tetragonal Nb2CrFe [P4/mmm]
functional: GGA-PBE
total magnetic moment per atom: 0.1 Bohr magnetons per atom

orthorhombic Mn2CuAl [Pmmm], (110) facet, 8.6-Å-thick slab
functional: GGA-PBEsol
N(E) within ~0.2 eV of EF: 0.787 states/eV per atom
degree of spin polarisation around EF: -38.84 %
highest spin moment of any atom: 3.162 Bohr magnetons